1. SnRuSbO₆ [P4₂nm], temperature: 600 K: DFT (r2SCAN) lattice contribution to the thermal conductivity along a within one grain of size 100 nm 8.9 W/(m·K), lattice contribution to the thermal conductivity along b within one grain of size 100 nm 8.9 W/(m·K), single-grain lattice thermal conductivity κl (c axis, 100 nm grain) 10 W/(m·K)
2. CsCrCl₃ [C2/c], temperature: 300 K: r2SCAN+U+rVV10 lattice contribution to the thermal conductivity along a within one grain of size 100 nm 0.55 W/(m·K), lattice contribution to the thermal conductivity along b within one grain of size 100 nm 0.50 W/(m·K), single-grain lattice thermal conductivity κl (c axis, 100 nm grain) 1.1 W/(m·K)